Q: What does DFT-r2SCAN give for an O atom (bonded to 2 In and 2 Zn; 3.99 Å from the defect) at interstitial H (charge +1; as a hydroxyl; nearest metals Zn at 2.3 Å, In at 2.5 Å, Zn at 2.7 Å, Zn at 2.7 Å and Zn at 2.8 Å) in a-InZnO (In:Zn = 1:3) (remark: not checked against measurements; a learned potential made the glass; includes a lasting rearrangement of the glass; without the cell's charged background, about 0.2 eV higher per unit of positive charge; with the core hole its sign may differ)?
A: The initial-state contribution to the O 1s binding energy shift from the average over O atoms in the defect-free film is 0.30 eV and the initial-state contribution to the O 1s binding energy shift, referenced to the same atom with no defect present is 0.18 eV.

Q: What does DFT-r2SCAN give for an H atom (neighbours Ga at 1.60 Å (which has 4 O); nearest O at 2.57 and 2.58 Å) at interstitial H (charge -1; as H on metal; nearest metals Ga at 1.6 Å, Ga at 2.4 Å, Ga at 2.7 Å, Ga at 2.8 Å and Zn at 3.4 Å) in amorphous multicomponent oxide with In, Ga and Zn cations in a mole ratio of 1:2:1 (remark: such values missed their lab check, which had only other elements; a learned potential made the glass; usually not the lowest form at this charge)?
A: The ²H quadrupole coupling constant C_Q is 0.064 MHz and the electric-field-gradient (EFG) asymmetry η is 0.11.

Q: What does r2SCAN+rVV10//rev-vdW-DF2 give for cyclo[CH(O)CHCHCHCH](ads) on Ru(0001) (remark: the same calculation in rev-vdW-DF2 missed its lab check)?
A: The reaction energy to form it from the gases H2O, CH4 and H2 is 4.92 eV.

Task: estimate the r2SCAN+rVV10 result for tetragonal (P42/nmc) HfO2 with Ti on 6.25% of the cation sites (clamped to the polar phase's (001) plane at 0% biaxial strain, in its own lowest orientation, one quasi-random Hf30Ti2O64 cell) (remark: the tetragonal cell is distorted, and is tetragonal only on average).
Answer: ECN of Ti 4.9, mean bond distance of Ti to its bonded neighbours 1.924 angstrom, ECN of Hf 6.4, mean bond distance of Hf to its bonded neighbours 2.122 angstrom, ECN of O 3.2 and mean bond distance of O to its bonded neighbours 2.107 angstrom

Q: What does CCSD(T)//ωB97X-D3(BJ) give for gaseous LiF (name: lithium fluoride)?
A: The electron affinity (adiabatic) is 0.37 eV.

Q: What does DFT-r2SCAN give for a Ga atom (neighbours O at 1.85, 1.86 and 1.91 Å; nearest metal Zn at 3.07 Å; 1.67 Å from the defect) with the most spin in its sphere at an O vacancy (charge +1; the missing O was bonded to 1 Ga and 2 Zn; nearest metals Ga at 1.7 Å, Zn at 2.0 Å, Zn at 2.1 Å, Zn at 3.0 Å and Ga at 3.5 Å) in amorphous multicomponent oxide with In, Ga and Zn cations in a mole ratio of 2:1:3 (remark: a learned potential made the glass; this form is never the stable one in HSE06)?
A: The local s spin magnetization inside the PAW sphere is 0.103 electrons, the p spin population ρp inside the atom's PAW sphere is 0.107 electrons and the local d spin magnetization in the PAW sphere is 0.004 electrons.

Q: What does ωB97M-V/SMD//B3LYP-D4 with 12 explicit outer waters give for the solution equilibrium [Sc(H2O)7]^3+ + H2PO4^- <=> [Sc(H2PO4)(H2O)5]^2+ + 2 H2O with water as the solvent (ligand, in any protonation state: phosphate) (remark: this method missed its lab check; the method's mean absolute error on like measurements is 1.8 log units)?
A: The base-10 logarithm of the binding constant K at 25 °C is 3.8 and the standard free energy of reaction (ΔG°_r, 25 °C) is -21.6 kJ/mol.

Task: estimate the ωB97X-D3(BJ) result for gaseous TiCl3(SMe) (name: trichloro(methanethiolato)titanium).
Answer: Hirshfeld charge q(Ti) 0.38 e, lowest Hirshfeld (stockholder) charge at any one chlorine centre -0.14 e, highest net charge on an individual chlorine atom from Hirshfeld population analysis -0.11 e and Hirshfeld charge on the methanethiolato ligand 0.01 e

Task: estimate the HSE06 ΔSCF on r2SCAN+rVV10 geometries result for a Cl atom (bonded to Si; accepting an H bond from O; one of 3 alike) of intact adsorbed SiCl4 on amorphous HfO2 with 6.7 OH per nm² (coverage 0.84 per nm²) (remark: its lab check passed, but had no case like this; one small patch, and a learned potential made the glass; at best metastable, as a reacted form is lower).
Answer: EB(Cl 2p3/2) (adsorbate-free surface E_vac = 0, calibrated to one experimental line) 202.93 eV

Task: estimate the DFT-HSE06 result for Li2PdH2 (No. 139) (r2SCAN-optimized geometry).
Answer: ρλ along the a axis at constant λ 26.7 ×10⁻¹⁶ Ω m², ρλ along the c axis at constant λ 497 ×10⁻¹⁶ Ω m² and ρλ product (constant mean free path, from the direction-averaged conductivity) 39.0 ×10⁻¹⁶ Ω m²

Q: What does ωB97M-V//ωB97X-D3(BJ) give for the gas-phase diatomic LuS dissociating to Lu + S (remark: not checked against measurements; includes a large, rough spin-orbit shift; an atom's spin-orbit lowering may be too small)?
A: The BDE(0 K) is 4.99 eV.

Q: What does transition-state theory on rev-vdW-DF2//r2SCAN+rVV10 give for the reaction O-H* + Ru(EtCp)(dmpd) → O-Ru(EtCp)* + Hdmpd (Ru(EtCp)(dmpd) = (2,4-dimethylpentadienyl)(ethylcyclopentadienyl)ruthenium) at a full inhibitor layer of bis(dimethylamino)dimethylsilane (bound by SiMe2(NMe2)2 + H* → SiC4H12N* + C2H7N; 2.1 per nm²) on amorphous SiO2 with 4.1 OH per 100 Å² of surface (in-plane cell area 1.45 nm², pressure of the gas 10 Pa) (remark: not checked against measurements; one patch of a glass that a learned potential made; the slab has a lower form; with estimated vibrations)?
A: The Arrhenius activation energy at 250 °C, relative to the adsorbed state is 1.27 eV, the log10 of the rate constant from the adsorbed state in s⁻¹ at 250 °C is 1.2, the log10(k_rev/s⁻¹) at 250 °C is 12.4, the kB T² d ln k_des/dT for the gaseous product at 250 °C is 1.23 eV, the lg(k_des/s⁻¹) for gaseous product desorption, T = 250 °C is 7.7 and the base-10 logarithm of the reactive sticking coefficient, 250 °C is -16.0.

Task: estimate the r2SCAN+rVV10 result for wurtzite GaN with 4.17% Mg and 2.08% Nb on the cation sublattice (fully relaxed, single Ga45Mg2NbN48 SQS).
Answer: unit-cell volume per cation site 22.85 Å³, ratio of lattice constants c/a 1.624 and average internal parameter u 0.3774

Task: estimate the r2SCAN with HSE06 band edges result for Hf on Mg's site in rutile MgF2 (P42/mnm) (with the pure elements as reservoirs) (remark: an unsure finite-size correction; not checked against measurements).
Answer: defect formation enthalpy with the Fermi energy at midgap 0.14 eV and thermodynamically stable charge state at EF = E_VBM + Eg/2 2 e

Task: estimate the harmonic transition-state theory on optB88-vdW//rev-vdW-DF2 result for CH3C(CH)C(CH2)CH2(a) → CH3C(C)C(CH2)CH2(a) + H(a) on the Al-terminated (100) face of RuAl (remark: the same calculation in rev-vdW-DF2 missed its lab check on barriers).
Answer: log10 of the forward rate constant in s⁻¹ at 200 °C -2.4, log10 of the forward rate constant in s⁻¹ at 300 °C 0.3, log10 of the forward rate constant in s⁻¹ at 400 °C 2.1 and 300 °C reverse rate constant per site at unit coverages, log10(k/s⁻¹) 7.9

Q: What does DFT-r2SCAN give for H interstitial in an amorphous In-Ga mixed oxide (In:Ga = 1:5 by moles of metal) (H in a hydroxyl, charge state q = -1, hydroxyl O attached to Ga at 2.00 Å and to In at 2.05 Å, next O 1.86 Å from this H) (remark: a learned potential made the glass; this method's wavenumbers just missed their lab check)?
A: The harmonic O-H stretching frequency is 3440 cm-1, the r(O–H) is 0.979 angstrom and the net Bader charge of H is 0.61 e.

Q: What does r2SCAN + transition-state theory with a kT/h prefactor give for O vacancy near the amorphous SiO2/amorphous InGaZnO4 interface (2.2 Å into the amorphous InGaZnO4 from interface 2, total charge 0, reaction: the O vacancy + H2 → 2 H on its cations) (remark: one path at one site in one model; an end point may not be fully relaxed; not checked against measurements)?
A: The log10 of the forward rate constant (s⁻¹) from the ZPE-corrected barrier at 125 °C is 3.4 and the log10 of the forward rate constant (s⁻¹) from the ZPE-corrected barrier at 400 °C is 7.5.

Task: estimate the RPBE//rev-vdW-DF2 result for the reaction SiH4* → SiH3* + H* on Si-terminated tetragonal MoSi2(112) (remark: the reactant is unbound in this method, so this means little).
Answer: barrier height from the adsorbed reactant to the transition state 0.60 eV

Task: estimate the DFT-r2SCAN result for an In atom (bonded to 6 O; 2.91 Å from the defect) at interstitial H (charge -1; as a hydroxyl; nearest metals Ga at 2.5 Å, In at 2.7 Å, In at 2.9 Å, In at 2.9 Å and Zn at 3.0 Å) in InGaZnO4 with an amorphous structure (remark: not checked against measurements; a learned potential made the glass; it may ionize in a larger cell; metals trap two of the electrons, and in HSE06 such forms are almost never as stable as charge +1; includes a lasting rearrangement of the glass; without the cell's charged background, about 0.2 eV higher per unit of positive charge; with the core hole its sign may differ).
Answer: initial-state contribution to the In 1s binding energy shift from the average over In atoms in the defect-free film 0.03 eV and initial-state contribution to the In 1s binding energy shift, referenced to the same atom with no defect present 0.06 eV

Q: What does HSE06 (partly with r2SCAN force constants) + T-matrix and Boltzmann transport give for an In dopant on a Mg site in MgO (q = +1, defect density 1×10²⁰ cm⁻³, RTA at 300 K, without phonon-carrier scattering) (remark: the same calculation in r2SCAN missed its lab check on dopants that give free carriers; the defect's scattering is probably a little low)?
A: The phonon frequency at 50% cumulative lattice thermal conductivity is 6.6 THz and the phonon MFP Λ at κ_cum/κL = 50% is 25 nm.

Q: What does r2SCAN ΔSCF on r2SCAN+rVV10 geometries give for a C atom (in C9H24HfN3; bonded to 2 H, N and C; C-N 1.46 Å, C-C 1.52 Å) of the adsorbed product of the step Hf(NEtMe)4 → Hf(NEtMe)3* + NEtMe* on clean α-Al2O3(0001) (0.73 nm⁻² coverage) (remark: not checked against measurements; the product may have lower forms)?
A: The C 1s core-level shift with respect to C bound to 2 H, N and C in gaseous TEMAH is -0.84 eV, the initial-state part of the C 1s shift (relative to C bonded to 2 H, N and C in gaseous Hf(NEtMe)4) is -0.03 eV and the final-state (screening) part of the C 1s shift (relative to C bonded to 2 H, N and C in gaseous Hf(NEtMe)4) is -0.81 eV.

Task: estimate the r2SCAN+rVV10 result for a neutral Sb atom on Si's site in Cl-passivated Si(001)-(2×1) (2.36 nm² simulation cell) (remark: this method missed its lab check).
Answer: layer-9-to-layer-6 segregation energy, negative values favour segregation 0.00 eV and segregation energy from the ninth atomic layer to the top atomic layer, with that site's Cl gone to the gas as ½ Cl2 (negative if favourable) 0.46 eV

Q: What does scalar-relativistic r2SCAN give for a free pair of neutral silicon and gallium atoms (lowest-energy state found, separate α and β spatial orbitals)?
A: The expectation value of S² at a separation of 0.2 Å is 0.75, the expectation value of S² at a separation of 0.25 Å is 0.75, the expectation value of S² at a separation of 0.3 Å is 0.75, the expectation value of S² at a separation of 0.35 Å is 0.75, the expectation value of S² at a separation of 0.4 Å is 0.75 and the expectation value of S² at a separation of 0.45 Å is 0.75.

Task: estimate the transition-state theory on HSE06-D3(BJ)//r2SCAN+rVV10 with a ωB97M-V cluster correction result for the reaction Si-H* + Si2Cl6 → Si-Cl* + SiH(SiCl3)Cl2 (ligand's swap with surface hydrogen; SiCl3 = trichlorosilyl) on Si(100)-(2×1):H (one H per dimer atom) (computational cell spanning 1.18 nm^2) (remark: not checked against measurements).
Answer: log10 of the pseudo-first-order rate constant (s⁻¹) for reaction of a free site with the gas at 1 Torr and 100 °C -13.9, log10 of the pseudo-first-order rate constant (s⁻¹) for reaction of a free site with the gas at 1 Torr and 200 °C -10.9, log10 of the pseudo-first-order rate constant (s⁻¹) for reaction of a free site with the gas at 1 Torr and 300 °C -8.9, log10 of the pseudo-first-order rate constant (s⁻¹) for reaction of a free site with the gas at 1 Torr and 400 °C -7.5, log10(k/s⁻¹) from the adsorbed state at 100 °C -9.7 and log10(k/s⁻¹) from the adsorbed state at 200 °C -5.0